the reaction Sc(CH3CH(CH2)CH3)Cp2* → ScCp2* + CH3CH(CH2)CH3* on Al/Sc-terminated Al3Sc(111)
functional: rev-vdW-DF2
Sc-C distance in the transition state (breaking bond): 2.50 Å
magnitude of the transition state's imaginary frequency (rigid slab): 171 cm-1
net Bader charge on the adsorbate in the transition state: -0.20 e
zero-point correction to the forward barrier: -0.07 eV